First-principles data

Task: estimate the r²SCAN+rVV10 result for monolayer α-In2Se3 (in a form with sixfold metals and the middle anion off-centre, on the polar form's lattice) (remark: not checked against measurements).
Answer: E − E_polar 11.65 meV per 5-atom cell